| formula | case | method | remark | ΔV (top vacuum − bottom vacuum) [mV] |
|---|---|---|---|---|
| bilayer of GaSe-type Ga2SSe (S-Ga-Ga-Se from the bottom) on GaS in AbbA CbbC stacking | stacking listed bottom to top, anions in uppercase, layers strained to a common in-plane lattice constant | HSE06-D3(BJ) on r²SCAN+rVV10 geometries | not checked against measurements | 212.3 |